Simulation summary

tetragonal AgK₂AsSe₄ [I-42m] (element: Ag) was studied in PBEsol, harmonic, where its lowest optical phonon at Γ (negative if imaginary) by PBEsol equals 28 cm⁻¹, its highest phonon at Γ without the LO shift by PBEsol equals 274 cm⁻¹, its lowest phonon among the waves that double the cell (negative if imaginary) by PBEsol equals 17 cm⁻¹, its most imaginary phonon (negative, or 0 if there is none) by PBEsol equals 0 cm⁻¹, its top of the phonon spectrum by PBEsol equals 286 cm⁻¹ and its mean phonon frequency by PBEsol equals 119 cm⁻¹.

Within PBEsol, harmonic, hexagonal Ni₂ScH₆ [P6/mmm] is found to have a lowest optical phonon at Γ (negative if imaginary) by PBEsol of 131 cm⁻¹, a highest phonon at Γ without the LO shift by PBEsol of 1486 cm⁻¹, a lowest phonon among the waves that double the cell (negative if imaginary) by PBEsol of 76 cm⁻¹, a most imaginary phonon (negative, or 0 if there is none) by PBEsol of 0 cm⁻¹, a top of the phonon spectrum by PBEsol of 1508 cm⁻¹ and a mean phonon frequency by PBEsol of 808 cm⁻¹.

Within PBEsol, harmonic, rhombohedral PtGeS [R3] is found to have a lowest optical phonon at Γ (negative if imaginary) by PBEsol of 108 cm⁻¹, a highest phonon at Γ without the LO shift by PBEsol of 358 cm⁻¹, a lowest phonon among the waves that double the cell (negative if imaginary) by PBEsol of 70 cm⁻¹, a most imaginary phonon (negative, or 0 if there is none) by PBEsol of 0 cm⁻¹, a top of the phonon spectrum by PBEsol of 364 cm⁻¹ and a mean phonon frequency by PBEsol of 221 cm⁻¹.

Na2BeO2 [Ibam] was studied in PBEsol, harmonic, where its lowest optical phonon at Γ (negative if imaginary) by PBEsol equals 150 cm⁻¹, its highest phonon at Γ without the LO shift by PBEsol equals 872 cm⁻¹, its lowest phonon among the waves that double the cell (negative if imaginary) by PBEsol equals 91 cm⁻¹, its most imaginary phonon (negative, or 0 if there is none) by PBEsol equals 0 cm⁻¹, its top of the phonon spectrum by PBEsol equals 883 cm⁻¹ and its mean phonon frequency by PBEsol equals 375 cm⁻¹.

RbNa2ScF6 [R3c] was studied in PBEsol, harmonic, where its lowest optical phonon at Γ (negative if imaginary) by PBEsol equals 32 cm⁻¹, its highest phonon at Γ without the LO shift by PBEsol equals 564 cm⁻¹, its lowest phonon among the waves that double the cell (negative if imaginary) by PBEsol equals 40 cm⁻¹, its most imaginary phonon (negative, or 0 if there is none) by PBEsol equals 0 cm⁻¹, its top of the phonon spectrum by PBEsol equals 564 cm⁻¹ and its mean phonon frequency by PBEsol equals 217 cm⁻¹.

orthorhombic FeMgSiO₄ [Imma] (element: Si) was studied in PBEsol, harmonic, where its lowest optical phonon at Γ (negative if imaginary) by PBEsol equals 153 cm⁻¹, its highest phonon at Γ without the LO shift by PBEsol equals 809 cm⁻¹, its lowest phonon among the waves that double the cell (negative if imaginary) by PBEsol equals 129 cm⁻¹, its most imaginary phonon (negative, or 0 if there is none) by PBEsol equals 0 cm⁻¹, its top of the phonon spectrum by PBEsol equals 866 cm⁻¹ and its mean phonon frequency by PBEsol equals 420 cm⁻¹.

Within PBEsol, harmonic, SrAgP [P63/mmc] (element: Sr) is found to have a lowest optical phonon at Γ (negative if imaginary) by PBEsol of 79 cm⁻¹, a highest phonon at Γ without the LO shift by PBEsol of 253 cm⁻¹, a lowest phonon among the waves that double the cell (negative if imaginary) by PBEsol of 48 cm⁻¹, a most imaginary phonon (negative, or 0 if there is none) by PBEsol of 0 cm⁻¹, a top of the phonon spectrum by PBEsol of 311 cm⁻¹ and a mean phonon frequency by PBEsol of 145 cm⁻¹.

Within PBEsol, harmonic, trigonal ZrLi₂F₆ is found to have a lowest optical phonon at Γ (negative if imaginary) by PBEsol of 161 cm⁻¹, a highest phonon at Γ without the LO shift by PBEsol of 571 cm⁻¹, a lowest phonon among the waves that double the cell (negative if imaginary) by PBEsol of 78 cm⁻¹, a most imaginary phonon (negative, or 0 if there is none) by PBEsol of 0 cm⁻¹, a top of the phonon spectrum by PBEsol of 620 cm⁻¹ and a mean phonon frequency by PBEsol of 286 cm⁻¹.

Within PBEsol, harmonic, cubic Ru₄ThSb₁₂ [Im-3] is found to have a lowest optical phonon at Γ (negative if imaginary) by PBEsol of 27 cm⁻¹, a highest phonon at Γ without the LO shift by PBEsol of 250 cm⁻¹, a lowest phonon among the waves that double the cell (negative if imaginary) by PBEsol of 24 cm⁻¹, a most imaginary phonon (negative, or 0 if there is none) by PBEsol of 0 cm⁻¹, a top of the phonon spectrum by PBEsol of 266 cm⁻¹ and a mean phonon frequency by PBEsol of 148 cm⁻¹.

Within PBEsol, harmonic, La3ZrSb5 [P63/mcm] is found to have a lowest optical phonon at Γ (negative if imaginary) by PBEsol of 40 cm⁻¹, a highest phonon at Γ without the LO shift by PBEsol of 223 cm⁻¹, a lowest phonon among the waves that double the cell (negative if imaginary) by PBEsol of 40 cm⁻¹, a most imaginary phonon (negative, or 0 if there is none) by PBEsol of 0 cm⁻¹, a top of the phonon spectrum by PBEsol of 223 cm⁻¹ and a mean phonon frequency by PBEsol of 113 cm⁻¹.

Within PBEsol, harmonic, Ba2SbI [Fm-3m] is found to have a lowest optical phonon at Γ (negative if imaginary) by PBEsol of 69 cm⁻¹, a highest phonon at Γ without the LO shift by PBEsol of 87 cm⁻¹, a lowest phonon among the waves that double the cell (negative if imaginary) by PBEsol of 22 cm⁻¹, a most imaginary phonon (negative, or 0 if there is none) by PBEsol of 0 cm⁻¹, a top of the phonon spectrum by PBEsol of 122 cm⁻¹ and a mean phonon frequency by PBEsol of 69 cm⁻¹.

Within PBEsol, harmonic, tetragonal Ga₁₂Cu₅Gd₂ [I4/mmm] is found to have a lowest optical phonon at Γ (negative if imaginary) by PBEsol of 28 cm⁻¹, a highest phonon at Γ without the LO shift by PBEsol of 274 cm⁻¹, a lowest phonon among the waves that double the cell (negative if imaginary) by PBEsol of 15 cm⁻¹, a most imaginary phonon (negative, or 0 if there is none) by PBEsol of 0 cm⁻¹, a top of the phonon spectrum by PBEsol of 282 cm⁻¹ and a mean phonon frequency by PBEsol of 145 cm⁻¹.

hexagonal Sn₃Sc₅ [P6₃/mcm] was studied in PBEsol, harmonic, where its lowest optical phonon at Γ (negative if imaginary) by PBEsol equals 56 cm⁻¹, its highest phonon at Γ without the LO shift by PBEsol equals 284 cm⁻¹, its lowest phonon among the waves that double the cell (negative if imaginary) by PBEsol equals 57 cm⁻¹, its most imaginary phonon (negative, or 0 if there is none) by PBEsol equals 0 cm⁻¹, its top of the phonon spectrum by PBEsol equals 284 cm⁻¹ and its mean phonon frequency by PBEsol equals 160 cm⁻¹.

Within PBEsol, harmonic, KPtGa2 [R-3m] (element: K) is found to have a lowest optical phonon at Γ (negative if imaginary) by PBEsol of 70 cm⁻¹, a highest phonon at Γ without the LO shift by PBEsol of 206 cm⁻¹, a lowest phonon among the waves that double the cell (negative if imaginary) by PBEsol of 23 cm⁻¹, a most imaginary phonon (negative, or 0 if there is none) by PBEsol of 0 cm⁻¹, a top of the phonon spectrum by PBEsol of 233 cm⁻¹ and a mean phonon frequency by PBEsol of 123 cm⁻¹.

Within PBEsol, harmonic, cubic TaTl₃Te₄ [I-43m] is found to have a lowest optical phonon at Γ (negative if imaginary) by PBEsol of 22 cm⁻¹, a highest phonon at Γ without the LO shift by PBEsol of 218 cm⁻¹, a lowest phonon among the waves that double the cell (negative if imaginary) by PBEsol of 3 cm⁻¹, a most imaginary phonon (negative, or 0 if there is none) by PBEsol of 0 cm⁻¹, a top of the phonon spectrum by PBEsol of 221 cm⁻¹ and a mean phonon frequency by PBEsol of 74 cm⁻¹.

Within PBEsol, harmonic, hexagonal Ag₃BaRa₂P₃ [P-62m] (element: Ba) is found to have a lowest optical phonon at Γ (negative if imaginary) by PBEsol of 62 cm⁻¹, a highest phonon at Γ without the LO shift by PBEsol of 291 cm⁻¹, a lowest phonon among the waves that double the cell (negative if imaginary) by PBEsol of 43 cm⁻¹, a most imaginary phonon (negative, or 0 if there is none) by PBEsol of 0 cm⁻¹, a top of the phonon spectrum by PBEsol of 291 cm⁻¹ and a mean phonon frequency by PBEsol of 125 cm⁻¹.

cubic PaCsO₃ [Pm-3m] was studied in PBEsol, harmonic, where its lowest optical phonon at Γ (negative if imaginary) by PBEsol equals 107 cm⁻¹, its highest phonon at Γ without the LO shift by PBEsol equals 346 cm⁻¹, its lowest phonon among the waves that double the cell (negative if imaginary) by PBEsol equals 76 cm⁻¹, its most imaginary phonon (negative, or 0 if there is none) by PBEsol equals 0 cm⁻¹, its top of the phonon spectrum by PBEsol equals 750 cm⁻¹ and its mean phonon frequency by PBEsol equals 231 cm⁻¹.

Within PBEsol, harmonic, tetragonal Cu₂GeSe₃ [I-4m2] is found to have a lowest optical phonon at Γ (negative if imaginary) by PBEsol of 39 cm⁻¹, a highest phonon at Γ without the LO shift by PBEsol of 233 cm⁻¹, a lowest phonon among the waves that double the cell (negative if imaginary) by PBEsol of 30 cm⁻¹ and a top of the phonon spectrum by PBEsol of 233 cm⁻¹.

Within PBEsol, harmonic, SrNi2P4 [I4/mmm] (element: Sr) is found to have a lowest optical phonon at Γ (negative if imaginary) by PBEsol of 81 cm⁻¹, a highest phonon at Γ without the LO shift by PBEsol of 501 cm⁻¹, a lowest phonon among the waves that double the cell (negative if imaginary) by PBEsol of 59 cm⁻¹, a most imaginary phonon (negative, or 0 if there is none) by PBEsol of 0 cm⁻¹, a top of the phonon spectrum by PBEsol of 506 cm⁻¹ and a mean phonon frequency by PBEsol of 250 cm⁻¹.